## Al2Ga4N2P3As [P1]
HSE06 hybrid DFT results
remark: doubtful: it includes the strain energy of another functional's geometry
ΔE_mix vs. Cm Ga₆N₂P₃As and Cm Al₆N₂P₃As: 22.87 meV per atom

## SmRhO3 [Pnma], (100) surface, 11.4 Å film
GGA-PBEsol results
mean NN distance: 2.052 Å
film thickness (nucleus to nucleus): 10.54 Å
minimum atomic pair distance r_min: 1.936 Å

## LaAuInGa₂ [Imm2]
PET-OMat-S (machine-learned potential) results
lowest zone-center optical phonon frequency (negative if imaginary): 38.82 cm-1

## Mg₂Zr₄In₉Pb [Cm], two solute atoms near each other
PET-OMAD-S (machine-learned potential) results
pair association energy (negative favors association): -0.013 eV

## CaIn₂Ge₂ [P3̄m1], (112̄0) surface, film thickness 8.9 Å
TM results
remark: doubtful
WF: 3.84 eV

## YMoN₃ [Ama2], (100) surface, film thickness 11.2 Å
mBEEF results
ionisation energy: 4.75 eV

## Co₂PdNi₆ [C2/m]
EAM (force field) results
remark: without LO-TO splitting
highest phonon wavenumber at q = 0 (without LO–TO splitting): 291 cm-1

## Ti2CrCo [Fm-3m], (110) surface, 6.3 Å film
vdW-DF-C09 results
near-Fermi-level density of states (DOS, window half-width ≈ 0.2 eV): 1.070 states/eV per atom
spin polarisation of the electronic states near the Fermi level: -30.03 %
maximum atom-resolved spin moment: 2.554 Bohr magnetons